Computed values

crystal	symmetry	system	functional	remark	result	expt.
strontium sulfite	P2₁/m	B_{S} defect, substituted fraction x = 1/6	DFT-PBEsol	-	unit-cell parameter a 4.371 Å; unit cell dimension b 5.253 Å; unit-cell edge length c 6.300 Å; average nearest-neighbor distance at the 3-coordinate dopant site 1.371 Å; ΔV_atom/V_atom -0.154 %	-
ThNiIn	P31m	-	DFT-r2SCAN	-	D(E) averaged from about 0.4 eV below to about 0.4 eV above EF 0.567 states/eV per atom	-
K₂SbNbO₆	Fm3̄m	-	DFT-PBE	-	unit-cell parameter a 8.039 Å; ρ 4.971 g/cm^3; average nearest-neighbour interatomic distance 2.172 Å; mean nearest-neighbour (NN) distance of potassium for a coordination number of 12 2.842 Å	-
Cd₂MgZnCl₈	-	nanosheet	DFT-PBE	-	formation energy from the elements -1.3 eV atom⁻¹	-
Ga₅AlN₆	Cm	-	HSE06@PBE	-	calculated max. energy gap near EF 3.546 eV; calculated E_LUMO − E_HOMO 3.546 eV	-
(112̄0) calcium nitride hydride surface	P3̄m1	10.4 Å thick film	HSE06@PBE	-	calculated min. direct gap 1.852 eV	-
BiSbTa₂Se₈	-	nanosheet	DFT-PBEsol	doubtful: the cell and its end members may not have kept one structure	mixing enthalpy ΔH_mix with respect to SbTaSe₄ and BiTaSe₄ in the same 2D structure 2.186 meV/atom	-
AgTa2Sb3	P-4m2	Hg substituting for Ag, 1 in 4	DFT-r2SCAN	-	D(E) averaged from about 0.4 eV below to about 0.4 eV above EF 0.419 states/eV per atom	-
SrEuSi₂Ge₂	Imm2	-	DFT-r2SCAN	doubtful	D(E) averaged from about 0.4 eV below to about 0.4 eV above EF 0.953 states/eV per atom	-
rock-salt lead(II) selenide	Fm3̄m	-	PBE0	-	calculated bandgap energy 1.6 eV	band gap = 0.28 eV (cubic)
hexagonal gallium(III) nitride	-	Mg_{Ga} defect, substituted fraction x = 1/18	PET-OMat-S (machine-learned potential)	-	ΔE_sub 0.3 eV	-
CdAs2	I4122	Ge substituting for As, under +1% of biaxial strain in the (001) plane, 6.25% Ge	DFT-PBEsol	-	unit-cell parameter a 8.023 Å; unit-cell edge length c 4.646 Å; average nearest-neighbor distance at the 4-coordinate dopant site 2.556 Å; ΔV_atom/V_atom -0.028 %	-
(110) B2 LuAu surface	-	14.8 Å thick film	WC	doubtful: it includes the strain energy of another functional's geometry	surface formation energy 1.2 J/m²	-
tetragonal LaC2	I4/mmm	(110) surface, 5.5 Å film	PET-MAD-S 1.6 (machine-learned potential)	-	surface formation energy 0.7 J/m²	-
YSc₃Al₂N₆	C2	-	PET-OMat-S (machine-learned potential)	-	formation energy from the elements -1.5 eV atom⁻¹	-
1T-hafnium diselenide	-	-	PBE+D3(BJ)	-	unit-cell parameter a 3.714 Å; unit-cell edge length c 6.080 Å; ρ 7.692 g/cm^3; average nearest-neighbour interatomic distance 2.666 Å; mean interlayer spacing ⟨d⟩ 6.080 Å	a = 3.747 Å, density = 7.46 g/cm³